## TaMgLi3O5 (space group P-1, no. 2)
r2SCAN meta-GGA results
bulk modulus: 109 GPa

## Zn11Li13N12 (space group P1, no. 1)
r2SCAN meta-GGA results
bulk modulus: 121 GPa